Simulation summary

Task: estimate the r²SCAN+rVV10 with PBEsol's Born charges and ε∞ result for a coherent, periodic multilayer of rock-salt-type MgO and BeO with layers parallel to (110) (2 and 2 cation planes in turn, stress-free, space group P1, pseudocubic axes a ≤ b, single domain at 0 K and fixed strain) (remark: not checked against measurements; the rock-salt cell is probably only metastable; r2SCAN+rVV10 misses the rise in permittivity seen in real (Be,Mg)O films).
Answer: mean static permittivity 8.85, static permittivity normal to the layers 7.38, static permittivity along a 8.54, static permittivity along b 8.51 and static permittivity along c 9.49

Task: estimate the r²SCAN+rVV10 with PBEsol's Born charges and ε∞ result for the 8-formula-unit anatase TiO<sub>2</sub> cell containing 2 P_Ti and 2 N_O (lowest arrangement found, stress-free, space group P21, the ideal anatase cell's axes a ≤ b, single domain at 0 K and fixed strain) (remark: this method missed its lab check).
Answer: mean static permittivity 23.4, static permittivity along a 27.2, static permittivity along b 27.2 and static permittivity along c 15.8

Task: estimate the DFT-LDA result for Gd–Ga co-doped polar o-phase ZrO<sub>2</sub> (Pca2_1) with Gd on 3.12% and Ga on 3.12% of cation sites, compensated by vacancies on 1.56% of O sites (stress-free, one quasi-random Zr30GdGaO63 cell).
Answer: mean static permittivity (at fixed strain) 26.9, static permittivity along the long axis a (at fixed strain) 21.8, static permittivity along b (at fixed strain) 27.3 and static permittivity along the polar axis c (at fixed strain) 31.6

Q: What does DFT (PBEsol) give for 6.25 cat.% Sr-doped tetragonal (P42/nmc) ZrO<sub>2</sub> with charge-compensating vacancies on 3.12% of the oxygen sites and the dopants filling consecutive cation planes perpendicular to the c axis of the polar phase (stress-free, Zr30Sr2O62 cell) (remark: the same calculation in r2SCAN+rVV10 missed its lab check; the tetragonal cell is distorted, and is tetragonal only on average)?
A: The mean static permittivity (at fixed strain) is 32.9, the lowest principal static permittivity (at fixed strain) is 29.7, the middle principal static permittivity (at fixed strain) is 33.4 and the highest principal static permittivity (at fixed strain) is 35.7.

Task: estimate the hybrid DFT (HSE06) result for La-substituted m-phase Hf<sub>0.75</sub>Zr<sub>0.25</sub>O<sub>2</sub> (P21/c) with a La cation fraction of 12.5% and a compensating O-vacancy fraction of 3.12% (stress-free, one quasi-random Hf21Zr7La4O62 cell).
Answer: mean static permittivity (at fixed strain) 18.8, lowest principal static permittivity (at fixed strain) 16.5, middle principal static permittivity (at fixed strain) 19.2 and highest principal static permittivity (at fixed strain) 20.9

Q: What does DFT (r2SCAN) give for the noncentrosymmetric orthorhombic Pca2₁ polymorph of ZrO<sub>2</sub> ((001) film at -1% biaxial strain) (remark: not checked against measurements)?
A: The mean static permittivity (at fixed strain) is 24.8, the static permittivity normal to the film (at fixed strain) is 26.8, the mean optical permittivity is 5.05, the static permittivity along the long axis a (at fixed strain) is 21.2, the static permittivity along b (at fixed strain) is 26.4 and the static permittivity along the polar axis c (at fixed strain) is 26.8.

Q: What does DFT (PBEsol) give for charge-compensated Ba-doped tetragonal Hf<sub>0.5</sub>Zr<sub>0.5</sub>O<sub>2</sub> (P42/nmc) with Ba on 3.12% of cation sites and vacancies on 1.56% of O sites (clamped to the polar phase's (111) plane at 0% biaxial strain, in its own lowest orientation, one quasi-random Zr16Hf15BaO63 cell) (remark: the same calculation in r2SCAN+rVV10 missed its lab check; the tetragonal cell is distorted, and is tetragonal only on average)?
A: The mean static permittivity (at fixed strain) is 37.5, the static permittivity normal to the film (at fixed strain, with its fourfold axis at about 55° to the film's normal) is 33.3, the lowest principal static permittivity (at fixed strain) is 29.5, the middle principal static permittivity (at fixed strain) is 34.8 and the highest principal static permittivity (at fixed strain) is 48.3.

Q: What does DFT-LDA give for Hf<sub>0.5</sub>Zr<sub>0.5</sub>O<sub>2</sub> in the tetragonal P42/nmc phase with 6.25% titanium substitution on the cation sublattice (clamped to the polar phase's (001) plane at 0% biaxial strain, in its own lowest orientation, one quasi-random Hf15Zr15Ti2O64 cell) (remark: the same calculation in r2SCAN+rVV10 missed its lab check)?
A: The mean static permittivity (at fixed strain) is 48.2, the static permittivity normal to the film (at fixed strain, with its fourfold axis in the film's plane) is 66.4, the lowest principal static permittivity (at fixed strain) is 19.3, the middle principal static permittivity (at fixed strain) is 49.4 and the highest principal static permittivity (at fixed strain) is 76.1.

Q: What does DFT (r2SCAN) give for ZrO<sub>2</sub> with the monoclinic P21/c structure and dual cation substitution by Mg (3.12%) and Nb (6.25%) (stress-free, one quasi-random Zr29Nb2MgO64 cell)?
A: The mean static permittivity (at fixed strain) is 21.0, the lowest principal static permittivity (at fixed strain) is 17.0, the middle principal static permittivity (at fixed strain) is 22.1 and the highest principal static permittivity (at fixed strain) is 23.9.

Task: estimate the DFT-LDA result for Sr-site co-substituted SrTiO<sub>3</sub> perovskite (1 La + 1 Na, 4-f.u. cell) (lowest arrangement found, stress-free, space group Amm2, pseudocubic axes a ≤ b ≤ c, single domain at 0 K and fixed strain) (remark: the same calculation in r2SCAN+rVV10 missed its lab check; a very soft mode makes the permittivity uncertain along one axis; functionals disagree over twofold along one direction; functionals disagree on how polar it is; the soft mode is very sensitive to the pseudopotentials; the cell is polar, so this may be a frozen ferroelectric's response; omits the quantum motion that keeps real SrTiO3 non-polar).
Answer: mean static permittivity 385, static permittivity along a 670, static permittivity along b 325 and static permittivity along c 163

Task: estimate the r²SCAN+rVV10 result for ZrO<sub>2</sub>:Ge (Pca2₁, Ge on 6.25% of cation sites) ((001) film at -1% biaxial strain, one quasi-random Zr30Ge2O64 cell) (remark: not checked against measurements).
Answer: mean static permittivity (at fixed strain) 25.5, static permittivity normal to the film (at fixed strain) 30.1, mean optical permittivity 5.00, static permittivity along the long axis a (at fixed strain) 19.9, static permittivity along b (at fixed strain) 26.5 and static permittivity along the polar axis c (at fixed strain) 30.1

Q: What does r²SCAN+rVV10 give for monoclinic (P21/c) HfO2 with uncompensated vacancies on 3.12% of the O sites (clamped to the polar phase's (001) plane at +2% biaxial strain, in its own lowest orientation, Hf32O62 cell) (remark: not checked against measurements)?
A: The mean static permittivity (at fixed strain) is 17.5, the static permittivity normal to the film (at fixed strain, with its long axis in the film's plane and its twofold axis in the film's plane) is 20.0, the mean optical permittivity is 4.98, the lowest principal static permittivity (at fixed strain) is 14.7, the middle principal static permittivity (at fixed strain) is 17.8 and the highest principal static permittivity (at fixed strain) is 20.1.

Task: estimate the r²SCAN+rVV10 with PBEsol's Born charges and ε∞ result for the 8-formula-unit anatase TiO<sub>2</sub> cell containing 1 La_Ti and 1 F_O (lowest arrangement found, stress-free, space group Cm, the ideal anatase cell's axes a ≤ b, single domain at 0 K and fixed strain) (remark: this method missed its lab check; a very soft mode makes the permittivity uncertain along one axis; functionals give different space groups; the cell is polar, so this may be a frozen ferroelectric's response).
Answer: mean static permittivity 79.4, static permittivity along a 34.5, static permittivity along b 177 and static permittivity along c 27.1

Q: What does DFT (PBEsol) give for cation–anion co-doped tetragonal ZrO<sub>2</sub> (P42/nmc) with Ta on 12.5% of cation sites and N on 6.25% of anion sites (stress-free, one quasi-random Zr28Ta4O60N4 cell) (remark: the same calculation in r2SCAN+rVV10 missed its lab check)?
A: The mean static permittivity (at fixed strain) is 51.0, the lowest principal static permittivity (at fixed strain) is 21.1, the middle principal static permittivity (at fixed strain) is 59.1 and the highest principal static permittivity (at fixed strain) is 72.8.

Task: estimate the DFT-LDA result for the 8-formula-unit SrHfO<sub>3</sub> perovskite supercell with 1 Si substituted for Hf (stress-free, space group R-3, pseudocubic axes a ≤ b ≤ c, single domain at 0 K and fixed strain) (remark: the same calculation in r2SCAN+rVV10 missed its lab check).
Answer: mean static permittivity 36.3, static permittivity along a 36.3, static permittivity along b 36.3 and static permittivity along c 36.3

Q: What does DFT (PBEsol) give for anatase TiO2 with 1 Ce for Ti in 8 formula units (stress-free, space group Cm, the ideal anatase cell's axes a ≤ b, single domain at 0 K and fixed strain) (remark: the same calculation in r2SCAN+rVV10 missed its lab check; a very soft mode makes the permittivity uncertain along one axis; functionals give different space groups; the cell is polar, so this may be a frozen ferroelectric's response)?
A: The mean static permittivity is 147, the static permittivity along a is 225, the static permittivity along b is 187 and the static permittivity along c is 27.3.

Task: estimate the DFT-LDA result for polar orthorhombic (Pca21) ZrO2 with Ga on 6.25% of the cation sites and compensating vacancies on 1.56% of the O sites ((001) film at -1% biaxial strain, one quasi-random Zr30Ga2O63 cell) (remark: not checked against measurements).
Answer: mean static permittivity (at fixed strain) 27.5, static permittivity normal to the film (at fixed strain) 35.2, mean optical permittivity 5.43, static permittivity along the long axis a (at fixed strain) 20.8, static permittivity along b (at fixed strain) 26.5 and static permittivity along the polar axis c (at fixed strain) 35.2

Q: What does DFT (PBEsol) give for monoclinic (P21/c) Hf0.5Zr0.5O2 with Ni on 6.25% of the cation sites and compensating vacancies on 3.12% of the O sites (stress-free, one quasi-random Hf15Zr15Ni2O62 cell)?
A: The mean static permittivity (at fixed strain) is 18.7, the lowest principal static permittivity (at fixed strain) is 15.8, the middle principal static permittivity (at fixed strain) is 19.5 and the highest principal static permittivity (at fixed strain) is 20.7.

Q: What does DFT (r2SCAN) give for HfO<sub>2</sub> with the monoclinic P21/c structure and dual cation substitution by Lu (3.12%) and Nb (3.12%) (stress-free, one quasi-random Hf30LuNbO64 cell)?
A: The mean static permittivity (at fixed strain) is 18.0, the lowest principal static permittivity (at fixed strain) is 14.8, the middle principal static permittivity (at fixed strain) is 18.8 and the highest principal static permittivity (at fixed strain) is 20.6.

Q: What does DFT (PBEsol) give for polar orthorhombic (Pca21) HfO2 with Al on 6.25% of the cation sites, Sc on 6.25% of the cation sites and compensating vacancies on 3.12% of the O sites (stress-free, one quasi-random Hf28Al2Sc2O62 cell)?
A: The mean static permittivity (at fixed strain) is 35.9, the static permittivity along the long axis a (at fixed strain) is 20.8, the static permittivity along b (at fixed strain) is 32.0 and the static permittivity along the polar axis c (at fixed strain) is 54.7.

Task: estimate the r²SCAN+rVV10 result for monoclinic (P21/c) Hf0.5Zr0.5O2 with Sm on 12.5% of the cation sites and compensating vacancies on 3.12% of the O sites (stress-free, one quasi-random Hf14Zr14Sm4O62 cell).
Answer: mean static permittivity (at fixed strain) 18.6, lowest principal static permittivity (at fixed strain) 15.9, middle principal static permittivity (at fixed strain) 19.2 and highest principal static permittivity (at fixed strain) 20.7

Q: What does r²SCAN+rVV10 give for Ge-substituted ZrO<sub>2</sub> (monoclinic, P21/c) with a Ge cation fraction of 6.25% (stress-free, one quasi-random Zr30Ge2O64 cell)?
A: The mean static permittivity (at fixed strain) is 19.7, the lowest principal static permittivity (at fixed strain) is 16.7, the middle principal static permittivity (at fixed strain) is 20.3 and the highest principal static permittivity (at fixed strain) is 22.3.

Q: What does DFT-LDA give for monoclinic (P21/c) Hf0.5Zr0.5O2 with Sc on 6.25% of the cation sites and compensating vacancies on 1.56% of the O sites (clamped to the polar phase's (001) plane at 0% biaxial strain, in its own lowest orientation, one quasi-random Hf15Zr15Sc2O63 cell) (remark: not checked against measurements)?
A: The mean static permittivity (at fixed strain) is 18.1, the static permittivity normal to the film (at fixed strain, with its long axis along the film's normal and its twofold axis in the film's plane) is 15.3, the mean optical permittivity is 5.12, the lowest principal static permittivity (at fixed strain) is 15.1, the middle principal static permittivity (at fixed strain) is 19.2 and the highest principal static permittivity (at fixed strain) is 20.0.

Task: estimate the r²SCAN+rVV10 result for polar orthorhombic (Pca21) ZrO<sub>2</sub> with Ca on 3.12% of the cation sites and compensating vacancies on 1.56% of the O sites ((111) film at -3% biaxial strain, one quasi-random Zr31CaO63 cell) (remark: not checked against measurements).
Answer: mean static permittivity (at fixed strain) 25.0, static permittivity normal to the film (at fixed strain) 27.1, mean optical permittivity 5.00, static permittivity along the long axis a (at fixed strain) 20.0, static permittivity along b (at fixed strain) 24.2 and static permittivity along the polar axis c (at fixed strain) 30.8

Q: What does DFT (PBEsol) give for La-substituted m-phase ZrO<sub>2</sub> (P21/c) with a La cation fraction of 6.25% and a compensating O-vacancy fraction of 1.56% (clamped to the polar phase's (001) plane at -3% biaxial strain, in its own lowest orientation, one quasi-random Zr30La2O63 cell) (remark: not checked against measurements)?
A: The mean static permittivity (at fixed strain) is 20.2, the static permittivity normal to the film (at fixed strain, with its long axis along the film's normal and its twofold axis in the film's plane) is 17.6, the mean optical permittivity is 5.35, the lowest principal static permittivity (at fixed strain) is 17.5, the middle principal static permittivity (at fixed strain) is 21.0 and the highest principal static permittivity (at fixed strain) is 22.2.

Task: estimate the DFT (PBEsol) result for MgO:Be (rock salt, 4 Be_Mg in 16 f.u.) (one quasi-random cell, (111) film at 0% biaxial strain, space group P1, pseudocubic axes a ≤ b ≤ c, single domain at 0 K and fixed strain) (remark: the same calculation in r2SCAN+rVV10 missed its lab check; for one orientation of the dopants; r2SCAN+rVV10 misses the rise in permittivity seen in real (Be,Mg)O films).
Answer: mean static permittivity 10.2, static permittivity normal to the film 9.58, static permittivity along a 9.80, static permittivity along b 10.3 and static permittivity along c 10.6

Q: What does r²SCAN+rVV10 give for monoclinic (P21/c) Hf0.75Zr0.25O2 with La on 6.25% of the cation sites and compensating vacancies on 1.56% of the O sites (stress-free, one quasi-random Hf23Zr7La2O63 cell)?
A: The mean static permittivity (at fixed strain) is 18.6, the lowest principal static permittivity (at fixed strain) is 15.5, the middle principal static permittivity (at fixed strain) is 19.6 and the highest principal static permittivity (at fixed strain) is 20.7.

Task: estimate the DFT (PBEsol) result for anatase TiO2 ((101) film at -3% biaxial strain, space group C2/m, the ideal anatase cell's axes, single domain at 0 K and fixed strain) (remark: the same calculation in r2SCAN+rVV10 missed its lab check).
Answer: mean static permittivity 43.3, static permittivity normal to the film 67.4, static permittivity along a 65.7, static permittivity along b 38.4 and static permittivity along c 25.8

Task: estimate the DFT (PBEsol) result for SrTiO<sub>3</sub> perovskite with 2 Y on Sr sites and 1 strontium vacancy per 4 f.u. (lowest arrangement found, stress-free, space group Pm, pseudocubic axes a ≤ b ≤ c, single domain at 0 K and fixed strain) (remark: the same calculation in r2SCAN+rVV10 missed its lab check; the cell is polar, so this may be a frozen ferroelectric's response; omits the quantum motion that keeps real SrTiO3 non-polar).
Answer: mean static permittivity 58.2, static permittivity along a 55.3, static permittivity along b 32.6 and static permittivity along c 86.7

Q: What does DFT-LDA give for polar orthorhombic (Pca21) Hf0.5Zr0.5O2 with Ce on 6.25% of the cation sites ((001) film at -1% biaxial strain, one quasi-random Hf15Zr15Ce2O64 cell) (remark: not checked against measurements)?
A: The mean static permittivity (at fixed strain) is 23.3, the static permittivity normal to the film (at fixed strain) is 24.6, the mean optical permittivity is 5.50, the static permittivity along the long axis a (at fixed strain) is 20.4, the static permittivity along b (at fixed strain) is 25.0 and the static permittivity along the polar axis c (at fixed strain) is 24.6.

Task: estimate the DFT-LDA result for rutile TiO2 with 5 Hf for Ti in 8 formula units (one quasi-random cell, stress-free, space group Imm2, the ideal rutile cell's axes a ≤ b, single domain at 0 K and fixed strain) (remark: the same calculation in r2SCAN+rVV10 missed its lab check; the cell is polar, so this may be a frozen ferroelectric's response; undoped rutile TiO2 comes out much too soft).
Answer: mean static permittivity 43.4, static permittivity along a 40.7, static permittivity along b 40.7 and static permittivity along c 49.0

Task: estimate the r²SCAN+rVV10 result for ZrO<sub>2</sub> with the monoclinic P21/c structure and dual cation substitution by Y (12.5%) and W (6.25%) (stress-free, one quasi-random Zr26Y4W2O64 cell).
Answer: mean static permittivity (at fixed strain) 20.7, lowest principal static permittivity (at fixed strain) 16.5, middle principal static permittivity (at fixed strain) 21.9 and highest principal static permittivity (at fixed strain) 23.7